Computed values

DFT-r2SCAN predicts that La$_{2}$Ni$_{7}$Al$_{12}$ in P$\bar{6}$ has a bare Drude plasma energy of 3.00 eV, a lowest bare plasma energy over all polarisations of 1.84 eV, a lowest plasmon energy of 15.27 eV, a solar-weighted absorptance of an optically thick sample of 42 %, a T$_{vis}$ of a 10 nm film of 23 % and a spectral extent of optical hyperbolicity of 0.00 eV.

DFT-r2SCAN predicts that Ti$_{3}$Ni$_{2}$Ir in Cmmm has a d ln μ/d ln V of the magnetic moment μ of 5.04 and a modulus of hydrostatic compression of 189 GPa.

r²SCAN+U gives TlCoF$_{3}$ in Pm$\bar{3}$m a principal component of the electric field gradient at the thallium site of 0.112 ×10²¹ V/m², an EFG asymmetry parameter η at the Tl site of 0.00, a principal component of the electric field gradient at the cobalt site of 9.09 ×10²¹ V/m², an EFG asymmetry parameter η at the Co site of 0.00, a size of the Co NMR quadrupolar coupling C$_{Q}$ of 92.3 MHz and a highest Co NQR frequency of 19.8 MHz.

DFT-r2SCAN gives CaPd$_{4}$Al$_{3}$ in R$\bar{3}$m an average Bader charge of Ca of 1.42 e, an average Bader charge of Pd of -1.65 e and an average Bader charge of Al of 1.73 e.

r²SCAN+rVV10 predicts that GaC4N2H4I3 in P-1 has a shortest C–H bond length of 1.08 Å, a shortest C–N bond length of 1.33 Å, a shortest Ga–N bond length of 2.03 Å and a shortest Ga–I bond length of 2.52 Å.

DFT-r2SCAN predicts that Y$_{2}$TaPt$_{4}$Si$_{3}$ in P$\bar{4}$m2 has a single-crystal elastic constant C11 of 242 GPa, a single-crystal elastic constant C12 of 101 GPa, a single-crystal elastic constant C13 of 155 GPa, a single-crystal elastic constant C33 of 245 GPa, a single-crystal elastic constant C44 of 60.8 GPa and a single-crystal elastic constant C66 of 24.3 GPa.

DFT-r2SCAN predicts that Ba$_{3}$Rh$_{2}$Sn$_{4}$ in C2/m has a rigidity modulus of 20.0 GPa, a Young's modulus of 52.2 GPa, a ν of 0.30, a density of 6.69 g/cm^3, a modulus of hydrostatic compression of 41.2 GPa and a universal elastic anisotropy index of 1.7.

DFT-r2SCAN gives SrAg2Zn4 in I4/mmm a single-crystal elastic constant C11 of 121 GPa, a single-crystal elastic constant C12 of 51.4 GPa, a single-crystal elastic constant C13 of 35.1 GPa, a single-crystal elastic constant C33 of 154 GPa, a single-crystal elastic constant C44 of 17.6 GPa and a single-crystal elastic constant C66 of 30.1 GPa.

DFT-r2SCAN predicts that Ra$_{3}$SrZn$_{2}$W$_{2}$O$_{12}$ in R3m has a number of 3d electrons per zinc atom in filled states of 10, a Zn 3d-band center vs. VBM (occupied states) of -4.38 eV, a number of 5d electrons per tungsten atom in filled states of 3.1, a W 5d-band center vs. VBM (occupied states) of -3.89 eV, a number of 2p electrons per oxygen atom in filled states of 5.1 and an O 2p-band center vs. VBM (occupied states) of -1.95 eV.

r²SCAN+U+rVV10 predicts that LiMnIn$_{2}$Br$_{5}$ in Cmc2$_{1}$ has an electron effective mass along the a axis of 0.31 m₀, an electron effective mass along [001] of 0.55 m₀ and a m$_{e}$*[010] of 11 m₀.

r²SCAN+rVV10 predicts that Cs$_{2}$AuHCl$_{6}$ in I4/mmm has an energy separation ΔE to the next valence band of 0.00 eV.

DFT-r2SCAN predicts that ZrTeO$_{5}$ in C2/c has a m*$_{DOS}$ (electrons) of 0.59 m₀, an effective density of states in the conduction band at room temperature of 1.1e+19 cm⁻³, a gap to the next-higher conduction band of 1.86 eV, a valence-band hole effective mass of 2.1 m₀, a hole DOS effective mass of 2.2 m₀ and an effective density of states in the valence band at room temperature of 8.3e+19 cm⁻³.

r²SCAN+rVV10 predicts that CsHgPuS3 in Cmcm has an electron effective mass along [001] of 2.2 m₀ and an electron effective mass along the a axis of 6.8 m₀.

DFT-r2SCAN gives Sr$_{2}$Pd$_{3}$Sb in R$\bar{3}$m a cell volume per atom of 21.9 Å³ per atom.

r²SCAN+U+rVV10 shifted to the HSE06 gap gives K2WCl4F2 in C2/m a 589 nm refractive index along an indicatrix axis inclined at 49° to a of 1.73, a refractive index (589 nm, 38° from c) of 1.87 and a refractive index n for 589 nm light polarised nearly perpendicular to (010) of 1.92.

DFT-r2SCAN gives Ca$_{16}$Si$_{17}$N$_{34}$ in F$\bar{4}$3m a magnetic moment of 0.02 Bohr magnetons per atom.